According to r2SCAN with HSE06 band edges, a N(Ga) center in ordered Ga0.5Al0.5N in I-42d, tetragonal (remark: further charges may be stable) has a number of unpaired spins in charge state +2 of 0.00, a number of unpaired spins in charge state +1 of 1, a number of unpaired spins in charge state 0 of 0.00, a number of unpaired spins in charge state -1 of 1 and a number of unpaired spins in charge state -3 of 1.

According to r2SCAN, Ba6Fe25S27 in P-4m2, tetragonal has a magnetisation μ0M of 0.25 T.